First-principles data

Within DFT (r2SCAN), Rh3Bi2As (space group #36) is found to have a real permittivity ε′ at 633 nm of 3.4 and an Im(ε) at 633 nm of 22.
InRh5S8 (space group #216) was studied in DFT (r2SCAN), where its μ_0M_s equals 0.092 T and its spin polarisation at the Fermi level equals -99 %.